crystal, system, method, remark, weight of C-centered 2p orbitals in the vertical-ionization hole orbital [%], weight of O-centered 2p orbitals in the vertical-ionization hole orbital [%], root-mean-square orbital radius r_rms of the electron removed by vertical ionization [Å]
gaseous Fe(CO)2(NO)2, name: dicarbonyldinitrosyliron, ωB97M-V//ωB97X-D3(BJ), spin-contaminated, 12, 10, 1.4